DFT results

crystal, symmetry, system, functional, remark, isotropic component of the aluminum-27 hyperfine interaction [MHz], ²⁷Al dipolar hyperfine coupling b (A∥ = a_iso + 2b) [MHz]
wurtzite AlN, "P6₃mc, no. 186", "Sc_Al–Hᵢ center, charge 0, spin 1/2, about Cs symmetry, nucleus: Al with 4 N at 1.88 to 1.90 Å, 3.95 Å from the atom with the most spin, mean of 2 alike", HSE06, this charge is never the stable one; the isotropic part lacks core polarization, 24.5, 2.76
theta-Al₂O₃, -, "V_Al–Hᵢ center, charge -1, spin 1/2, on the Al site with 4 O at a mean 1.77 Å, about Cs symmetry, nucleus: Al with 6 O at 1.85 to 2.04 Å, 1.89 Å from the atom with the most spin, mean of 2 alike", r²SCAN on HSE06 geometries, the isotropic part lacks core polarization, -24.7, 1.04